Compound & Case & Theory & Remark & d(Y–O) between the attacked and leaving atoms [Å] & Y–O distance (attacked atom to the molecule's O) [Å] & Distance between the attacking molecule's oxygen and the transferring hydrogen [Å] & Distance between the leaving-group oxygen and the transferring hydrogen [Å] \\
\hline
Y$_2$O$_3$ in non-crystalline form & reaction Y-O + H2O → Y-OH + H-O of one molecule with one Y-O bond, at one 2.27 Å bond picked for a low product and as typical, with the attacked Y bonded to 7 O, and the leaving O to 4 Y at angles of 93°, 123° and 133° to the bond, in the product & r2SCAN+rVV10 & a learned potential made the glass; other bonds change too; the attacked bond doesn't fully break & 2.29 & 2.76 & 4.17 & 1.01 \\